Simulation summary

r2SCAN+rVV10 run on orthorhombic Hf4TiW [Amm2] finished: electronic DOS in a window of about ±0.2 eV centered on the Fermi energy = 1.088 states/eV per atom
DFT-PBEsol run on MgHg2ZnTe4 [R3m] finished: electronic DOS in a window of about ±0.2 eV centered on the Fermi energy = 0.454 states/eV per atom
DFT-PBEsol run on Os4FeGa5 [P4/mmm], +1.6% biaxial strain in the (110) plane finished: electronic DOS in a window of about ±0.2 eV centered on the Fermi energy = 0.879 states/eV per atom, DOS spin polarization near EF = -17.61 %, largest local spin magnetic moment μ_spin = 1.265 μ_B, mean in-plane stress σ∥ (positive = tensile) = 6.176 GPa
DFT-PBEsol run on rhombohedral BiCsHgNa [R3m] finished: electronic DOS in a window of about ±0.2 eV centered on the Fermi energy = 0.982 states/eV per atom, mean Fermi speed = 2.216 10⁵ m/s
DFT (LDA) run on orthorhombic CuRu5W2 [Amm2] finished: electronic DOS in a window of about ±0.2 eV centered on the Fermi energy = 0.813 states/eV per atom
OFR2 run on trigonal AsO2Ti3 [P-3m1] finished: electronic DOS in a window of about ±0.2 eV centered on the Fermi energy = 0.793 states/eV per atom
DFT-PBEsol run on orthorhombic CoCuRhTi [Pmmm] finished: electronic DOS in a window of about ±0.2 eV centered on the Fermi energy = 0.774 states/eV per atom, mean Fermi speed = 2.447 10⁵ m/s, DOS spin polarization near EF = -68.39 %, largest local spin magnetic moment μ_spin = 0.681 μ_B, magneto-crystalline anisotropy energy per atom (positive values indicate an easy axis) = 0.035 meV per atom, Ku = 0.452 MJ/m³
DFT (r2SCAN) run on WMoSi3C5 [R3m], -3% biaxial strain in the (0001) plane finished: electronic DOS in a window of about ±0.2 eV centered on the Fermi energy = 0.358 states/eV per atom, strain energy = 35.03 meV per atom, mean in-plane stress σ∥ (positive = tensile) = -17.14 GPa
DFT-PBEsol run on tetragonal Cu6HfSb [P4/mmm] finished: electronic DOS in a window of about ±0.2 eV centered on the Fermi energy = 0.362 states/eV per atom
DFT (r2SCAN) run on tetragonal AgCo4Ru5 [P4/mmm], -1% uniaxial strain along [100] finished: electronic DOS in a window of about ±0.2 eV centered on the Fermi energy = 1.157 states/eV per atom, DOS spin polarization near EF = -6.23 %, largest local spin magnetic moment μ_spin = 1.425 μ_B
vdW-DF2 run on hexagonal Co6GeNi [P-6m2], +1.5% biaxial strain in the (0001) plane, other dimensions held finished: electronic DOS in a window of about ±0.2 eV centered on the Fermi energy = 1.332 states/eV per atom, DOS spin polarization near EF = -71.66 %, largest local spin magnetic moment μ_spin = 1.520 μ_B, strain energy = 6.106 meV per atom, mean in-plane stress σ∥ (positive = tensile) = 5.144 GPa
vdW-DF-cx run on hexagonal MoNb2Se4Te2 [P-6m2] finished: electronic DOS in a window of about ±0.2 eV centered on the Fermi energy = 0.826 states/eV per atom
hybrid DFT (HSE06) run on cubic LiPd2 [Fd-3m] finished: electronic DOS in a window of about ±0.2 eV centered on the Fermi energy = 0.317 states/eV per atom
DFT-PBEsol run on cubic Cu4IrW [F-43m] finished: electronic DOS in a window of about ±0.2 eV centered on the Fermi energy = 0.600 states/eV per atom, isotropic shear modulus μ (Hill approximation) = 106.7 GPa, Young's modulus (Voigt–Reuss–Hill average) = 280.8 GPa, elastic stiffness constant C11 = 410.7 GPa, elastic stiffness constant C12 = 174.3 GPa, elastic stiffness constant C44 = 99.71 GPa
DFT (LDA) run on cubic AsFe3 [Pm-3n] finished: electronic DOS in a window of about ±0.2 eV centered on the Fermi energy = 0.738 states/eV per atom, DOS spin polarization near EF = -34.61 %, largest local spin magnetic moment μ_spin = 2.236 μ_B
rMS-RPBEl run on tetragonal CuGa2Te4 [P-42m] finished: electronic DOS in a window of about ±0.2 eV centered on the Fermi energy = 0.500 states/eV per atom, ΔE relative to Fmm2 = 3.79 meV per atom
HSE06+D3(BJ) run on trigonal S3Se2TeTi3 [P3m1] finished: electronic DOS in a window of about ±0.2 eV centered on the Fermi energy = 0.167 states/eV per atom
BLYP run on tetragonal Ni4Pt [I4/m], +2.4% biaxial strain in the (001) plane, other dimensions held finished: electronic DOS in a window of about ±0.2 eV centered on the Fermi energy = 1.558 states/eV per atom, DOS spin polarization near EF = -76.09 %, largest local spin magnetic moment μ_spin = 0.663 μ_B
r2SCAN-L run on orthorhombic Ge2W [Fddd], on the lattice of TiGe2 finished: electronic DOS in a window of about ±0.2 eV centered on the Fermi energy = 0.405 states/eV per atom
DFT (r2SCAN) run on tetragonal PdTi [P4/nmm] finished: electronic DOS in a window of about ±0.2 eV centered on the Fermi energy = 0.974 states/eV per atom, mean Fermi speed = 2.699 10⁵ m/s
DFT (r2SCAN) run on tetragonal B2CRh2Y [I4/mmm], at 10 GPa finished: electronic DOS in a window of about ±0.2 eV centered on the Fermi energy = 0.309 states/eV per atom
hybrid DFT (HSE06) run on tetragonal As3GeTi2 [P-4m2], on the lattice of Hf2GeAs3 finished: electronic DOS in a window of about ±0.2 eV centered on the Fermi energy = 0.308 states/eV per atom
WC run on tetragonal BaGa6Ir [P4/mmm] finished: electronic DOS in a window of about ±0.2 eV centered on the Fermi energy = 0.373 states/eV per atom
PBEsol+SOC run on Ni2Cu [Immm] finished: electronic DOS in a window of about ±0.2 eV centered on the Fermi energy = 1.564 states/eV per atom, largest local spin magnetic moment μ_spin = 0.441 μ_B, maximum magnitude of the site-projected orbital moment = 0.044 μ_B